Calculated properties

With HSE06 on r²SCAN geometries, we obtain for a hydroxyl's H at interstitial H (charge +1) in amorphous GaZnO_x (Ga/Zn = 2/1) (remark: such values missed their lab check, which had only other elements; a learned potential made the glass; some sites include a lasting rearrangement of the glass) a size of the quadrupole coupling C_Q of ²H (mean over the 8 sites where its O is bonded to 1 Ga and 2 Zn) of 0.249 MHz. Calculations on an H on metal at an O vacancy holding one H (charge +1) in amorphous Ga-Zn oxide (Ga:Zn = 1:5) with HSE06 on r²SCAN geometries (remark: such values missed their lab check, which had only other elements; a learned potential made the glass; some sites include a lasting rearrangement of the glass) yield a size of the quadrupole coupling C_Q of ²H (mean over 22 sites) of 0.063 MHz, a size of the quadrupole coupling C_Q of ²H (lowest of 22 sites) of 0.038 MHz, a size of the quadrupole coupling C_Q of ²H (highest of 22 sites) of 0.095 MHz, a scatter (1σ) of the size of the quadrupole coupling C_Q of ²H (over 22 sites) of 0.016 MHz, a size of the quadrupole coupling C_Q of ²H (mean over the 8 sites where it's bonded to 1 Ga and 1 Zn) of 0.075 MHz and a size of the quadrupole coupling C_Q of ²H (mean over the 8 sites where it's bonded to 2 Zn) of 0.061 MHz. With HSE06 on r²SCAN geometries, we obtain for an H on metal at an O vacancy holding one H (charge -1; with two electrons trapped on metals) in amorphous GaZnO_x (Ga/Zn = 1/1) (remark: such values missed their lab check, which had only other elements; a learned potential made the glass; some sites may ionize in a larger cell; some sites aren't minima in HSE06; some sites include a lasting rearrangement of the glass) a size of the quadrupole coupling C_Q of ²H (mean over the 11 sites where it's bonded to 1 Ga and 1 Zn) of 0.068 MHz and a size of the quadrupole coupling C_Q of ²H (mean over the 8 sites where it's bonded to 2 Zn) of 0.072 MHz. With LAK on r²SCAN geometries, we obtain for an H on metal at an O vacancy holding two H (charge +2) in amorphous phase of In-Ga-Zn-O with 2:3:1 cation stoichiometry (remark: such values missed their lab check, which had only other elements; a learned potential made the glass; some sites include a lasting rearrangement of the glass) a size of the quadrupole coupling C_Q of ²H (mean over 8 sites) of 0.077 MHz, a size of the quadrupole coupling C_Q of ²H (lowest of 8 sites) of 0.064 MHz, a size of the quadrupole coupling C_Q of ²H (highest of 8 sites) of 0.106 MHz and a scatter (1σ) of the size of the quadrupole coupling C_Q of ²H (over 8 sites) of 0.014 MHz. Calculations on an H on metal at an O vacancy holding one H (charge +1) in amorphous phase of In-Ga-Zn-O with 5:1:6 cation stoichiometry with LAK on r²SCAN geometries (remark: such values missed their lab check, which had only other elements; a learned potential made the glass; some sites include a lasting rearrangement of the glass) yield a size of the quadrupole coupling C_Q of ²H (mean over 21 sites) of 0.057 MHz, a size of the quadrupole coupling C_Q of ²H (lowest of 21 sites) of 0.032 MHz, a size of the quadrupole coupling C_Q of ²H (highest of 21 sites) of 0.083 MHz, a scatter (1σ) of the size of the quadrupole coupling C_Q of ²H (over 21 sites) of 0.014 MHz, a size of the quadrupole coupling C_Q of ²H (mean over the 3 sites where it's bonded to 2 In) of 0.057 MHz and a size of the quadrupole coupling C_Q of ²H (mean over the 3 sites where it's bonded to 2 In and 1 Zn) of 0.046 MHz.